## Cl-terminated Si(100)-(2×1) (one Cl per dimer atom), Al atom (in AlCl2; bonded to 2 Cl, and to Cl of the surface) of reacted AlMeCl2 (split into AlCl3 (with Cl from the slab, with no bond to the surface) and CH3 (on Si)), adsorbed at an areal density of 0.85/nm²
r2SCAN+rVV10 results
remark: other products may be lower
bond distance R(Al–Cl): 2.08 Å
Al–Cl bond length to the surface: 2.08 Å
height relative to the topmost heavy atom of the surface before adsorption: 2.6 Å